Simulation summary

tetragonal ordered Sn0.375Si0.625 (#121), Bi_Sn center (site 2 of 2), site fraction 1/15 by optB88-vdW (remark: doubtful: it includes the strain energy of another functional's geometry) → energy of substitution 1.00 eV
monoclinic AgCu2O4 (#15), N_O center, site fraction 1/16 by vdW-DF2 (remark: doubtful: it includes the strain energy of another functional's geometry) → energy of substitution 3.39 eV
monoclinic Sr3Pt7Zn2 (#12), Ga_Zn center, site fraction 1/6 by PET-OMat-S (machine-learned potential) → energy of substitution -0.34 eV
D022 TiAl3 (I4/mmm), Au substituting for Al (site 1 of 2), 1 in 27 by DFT-PBEsol → energy of substitution 0.59 eV
In5GaP6 (P1), Si substituting for P (site 2 of 3), 1 in 18 by vdW-DF2 (remark: doubtful: it includes the strain energy of another functional's geometry) → energy of substitution 1.53 eV
tetragonal Hf5BN4 (#87), Se_N center, site fraction 1/12 by r2SCAN+D3(BJ) → energy of substitution 4.22 eV
α-WO3 (#129), Ga_W center, site fraction 1/8 by MS0 → energy of substitution 7.58 eV
monoclinic ordered Sc0.125In0.375Ga0.5N (#6), C_N center (site 8 of 8), site fraction 1/16 by DFT-HSE06 (remark: doubtful: it includes the strain energy of another functional's geometry) → energy of substitution 3.57 eV
orthorhombic LaLu2TaO7 (#63), Nb_Ta center, site fraction 1/4 by DFT-PBEsol → energy of substitution 0.71 eV
orthorhombic VNi (#62), Co_Ni center (11-fold site), site fraction 1/16 by DFT-PBEsol → energy of substitution -0.10 eV
BaAu12 (C2/m), Cd substituting for Au (site 2 of 3), 1 in 24 by PET-MAD-S 1.6 (machine-learned potential) → energy of substitution -0.52 eV
hexagonal AlB2 (#191), Sn_Al center, site fraction 1/8 by DFT-HSE06 → energy of substitution 3.83 eV
Z phase (NbCrN), P_N center, site fraction 1/8 by r2SCAN+SOC → energy of substitution 4.23 eV
cubic NbCo4Ni (#216), W_Nb center, site fraction 1/4 by DFT-r2SCAN → energy of substitution 1.05 eV
tetragonal Hf3Si2 (#127), Na_Hf center (6-fold site), site fraction 1/18 by r2SCAN-L (remark: doubtful: it includes the strain energy of another functional's geometry) → energy of substitution 2.92 eV
Ga7AlN5As3 (P1), C substituting for N (site 3 of 5), 1 in 10 by WC (remark: doubtful: it includes the strain energy of another functional's geometry) → energy of substitution 1.43 eV